{"formula": "hydroxylated α-cristobalite SiO2(101) (single silanols, 4.9 OH/nm²)", "case": "reaction O-Ge(OMe)3* + Se(SiMe3)2 → O-Ge(OMe)2(Se(SiMe3))* + SiMe3(OMe) (ligand swap with a co-reactant; following O-H* + Ge(OMe)4 → O-Ge(OMe)3* + MeOH; the grafted Ge is bonded to one O of the surface), 1.63 nm² cell", "xc": "RPBE//r2SCAN+rVV10", "remark": "not checked against measurements", "forward barrier from the adsorbed state [eV]": 1.48, "barrier height measured from the separated reactants [eV]": 1.86, "backward activation energy from the adsorbed product complex [eV]": 2.00, "overall activation energy (maximum energy increase from any state to any later state, including desorption) [eV]": 1.86}